First-principles data

* baddeleyite-type HfO2, complex formed by W on the Hf site and Sn on the Hf site, charge +1, spin 1/2, about C1 symmetry, nucleus: Hf with 7 O at 2.03 to 2.24 Å, 3.29 Å from the atom with the most spin: HSE06 hybrid DFT (remark: hardly checked against measurements for such a metal; the isotropic part lacks core polarization) hafnium-177 hyperfine interaction tensor eigenvalue closest to zero 5.89 MHz, principal component of A(¹⁷⁷Hf) with the second-largest magnitude 6.20 MHz, ¹⁷⁷Hf A-tensor eigenvalue of largest magnitude 7.16 MHz